Computed values

1. cubic F3 H1 Li4 (Pm-3m), +2.25% shear deformation between [110] and [001]: DFT-PBEsol lowest optical phonon at the zone centre (negative if imaginary) 233.0 cm⁻¹, mean electronic relative permittivity 2.364, long-wavelength refractive index (mean over directions) 1.538
2. RbKCl2 (Fm-3m): TPSS calculated smallest direct gap 5.341 eV
3. zircon-type ZrSiO4, (110) plane strained biaxially by +4.5%, remaining dimensions unchanged: r2SCAN+D3(BJ) static permittivity 17.6; vs experiment: unstrained ZrSiO4 (zircon, I41/amd): static permittivity = 12 (ceramic, approximate value)
4. monoclinic Ga1 O8 V3 (Cm), -1.2% uniaxial strain parallel to [010]: DFT-HSE06 volume 11.3 Å³/atom
5. hexagonal Co2 Mn3 O8 (P63mc): DFT-r2SCAN (remark: not the ground state; doubtful: the cell isn't fully relaxed) net moment 1.15 μB/atom
6. orthorhombic Ag3 Cu1 Sr2 Te4 (C222): WC hole mass (harmonic mean over directions) 0.444 m_e
7. tetragonal In3 Li1 P2 Se2 (P-4m2): DFT-r2SCAN hole mass (harmonic mean over directions) 0.318 m_e
8. tetragonal Hg1 Li1 Na1 Se4 Si1 (I-4): DFT-PBEsol calculated band gap 0.84 eV